| Crystal | Space group | System | Theory | Remark | Result |
|---|---|---|---|---|---|
| monoclinic O2Zr | - | silicon–niobium complex (Si_Zr–Nb_Zr), charge 0, C1 symmetry | r²SCAN | - | mean Si–O distance (defect Si to 3 O neighbours) 1.657 Å; total magnetic moment (spin contribution) 1 μB |
| zincblende SeZn | - | carbon replacing zinc (C_Zn), neutral, 1e20 defects/cm³ | PBEsol (partly with r2SCAN force constants) + T-matrix and Boltzmann transport | the same calculation in r2SCAN missed its lab check; from a small supercell, whose images affect the defect strongly | mean inverse phonon lifetime at 0.5 THz from the defect mass difference alone 0.013 ns⁻¹; mean inverse phonon lifetime at 1 THz from the defect mass difference alone 0.25 ns⁻¹; mean inverse phonon lifetime at 1.5 THz from the defect mass difference alone 2.0 ns⁻¹; mean inverse phonon lifetime at 2 THz from the defect mass difference alone 13 ns⁻¹; mean inverse phonon lifetime at 3 THz from the defect mass difference alone 41 ns⁻¹ |
| [Ca(NH2OH)(OH)(H2O)6]⁺(aq) | - | dodecahedral, singlet, ligand bound by 1 amine N, protonated at O on N; ligand, in any protonation state: hydroxylamine | B3LYP-D4/C-PCM with no outer waters | - | distance from the most positive H to its bonded O atom 0.969 Å; vibrational zero-point energy 512.2 kJ mol⁻¹; Ca coordination number 8 |
| SiO2(101) (α-cristobalite, single SiOH: 4.9 nm⁻²) | - | C atom (in C6H18N3Zr; bonded to 3 H and C; one of 2 alike) of the adsorbed product of the step O-Zr(NEtMe)3* + NH3 → O-Zr(NH2)(NEtMe)2* + HNEtMe (earlier: Zr(NEtMe)4 binds at O-H and loses NEtMe as HNEtMe), coverage 0.61 per nm² | r2SCAN on r2SCAN+rVV10 geometries | the product may have lower forms | ground-state q_Bader(C) 0.07 e; q_Bader(C) with the core hole (hole charge included) -1.07 e; extra electrons in the adsorbate's Bader volumes with the core hole relative to the ground state (overestimate of charge transfer) 0.05; max–min spread in initial-state C 1s chemical shifts among like atoms 0.23 eV |
| N in place of O at the 180° domain wall on (010) in polar orthorhombic (Pca21) Hf0.5Zr0.5O2 | - | with the tetragonal pattern kept and the polar layers in register, cations ordered in planes that alternate along c, at -1% biaxial strain across the polar axis, charge -1, defect at (0.25, 0.75, 0.25) of the non-polar parent's cell, 3-fold O site, one defect per 53 Å² of wall | r2SCAN+rVV10 | not checked against measurements; the wall slides freely from some places; the wall is held partway through a step, so it depends on the defects' spacing; uncorrected for its images' field, which can attract the wall | trapping energy of the defect at the domain wall, positive if attractive 0.343 eV |
| 4H-CSi | P6_3mc | oxygen–magnesium complex (O_C–Mg_Si), 4H polytype, charge +1, spin 1/2, on the hexagonal site of C and the quasi-cubic site of Si, about C1 symmetry, nucleus: Mg with 3 C at 2.05 to 2.16 Å and 1 O at 2.09 Å, part of the defect, 2.16 Å from the atom with the most spin | HSE06 | the isotropic part lacks core polarization | ²⁵Mg principal hyperfine coupling constant of smallest magnitude 0.28 MHz; intermediate-magnitude principal value of the ²⁵Mg hyperfine tensor 10.9 MHz; largest-magnitude ²⁵Mg A-tensor eigenvalue 11.1 MHz |
| beta-Ga2O3 | - | manganese replacing gallium (Mn_Ga), charge -1, spin 5/2, on the Ga site with 6 O at a mean 2.00 Å, about Cs symmetry, nucleus: Ga with 4 O at 1.80 to 1.87 Å, 3.27 Å from the atom with the most spin, mean of 2 alike | r2SCAN on HSE06 geometries | the isotropic part lacks core polarization; in a test radical the isotropic part was over 25% off the all-electron value | A_iso(⁶⁹Ga) 8.17 MHz; axial hyperfine coupling constant b of ⁶⁹Ga (with A∥ = a + 2b) 0.44 MHz |
| amorphous InGaZnO4 with 6.9 OH per nm² | - | those unreacted O-H bonds that were held in place (3 per cell) around the step O-H* + O-SiH2(NHtBu)* → (O)2SiH2* + tBuNH2 (earlier: SiH2(NHtBu)2 binds at O-H and loses NHtBu as tBuNH2), 1.2 nm² cell | finite-field PBEsol | not checked against measurements; one small patch, and a learned potential made the glass; each bond is taken as a local mode | sum of the infrared intensities of their stretching vibrations before the step, for light polarized along the surface normal 32 km/mol |
| amorphous 1:3:6 indium-gallium-zinc oxide | - | O atom (bonded to 1 In, 1 Ga and 1 Zn; 2.93 Å from the defect) at an O vacancy holding one H (charge +1; as H on metal; the missing O was bonded to 2 Ga and 1 Zn; nearest metals Ga at 1.8 Å, Ga at 1.8 Å, Zn at 2.6 Å, Zn at 3.2 Å and Ga at 3.4 Å) | r²SCAN | not checked against measurements; a learned potential made the glass; without the cell's charged background, about 0.2 eV higher per unit of positive charge; with the core hole its sign may differ | O 1s binding energy shift in the initial-state approximation, relative to the O mean in the pristine film -0.10 eV; initial-state chemical shift of the O 1s XPS binding energy from the same atom's defect-free value 0.10 eV |
| zinc blende GaN with Sr on 8.33% of the cation sites and Ge on 8.33% of the cation sites | - | stress-free, one quasi-random Ga40Sr4Ge4N48 cell | r2SCAN+rVV10 | the same calculation in HSE06 missed its lab check | calculated band gap (counting any defect levels) 1.30 eV |
| monoclinic HfO2 | P21/c | F on O's site next to Sr on Hf's site, charge 0, spin 1/2, on the O site with 3 Hf at a mean 2.08 Å, about C1 symmetry, nucleus: F with 2 Hf at 2.07 to 2.20 Å and 1 Sr at 2.30 Å, part of the defect, 3.09 Å from the atom with the most spin | DD-PBE0 on HSE06 geometries | this charge is never the stable one | Fermi contact hyperfine constant for ¹⁹F -0.67 MHz; anisotropic ¹⁹F hyperfine constant b (A∥ = a + 2b) 1.79 MHz; net spin within the atom's Voronoi cell 0.000 electrons |
| cubic AsB | - | cobalt interstitial defect (Co_i), in the lowest form on its migration path | r²SCAN | not checked against measurements | elastic dipole P at charge +1, Fermi level at the valence band maximum, with P_ij = P δ_ij (positive for expansion of the host) 9.3 eV |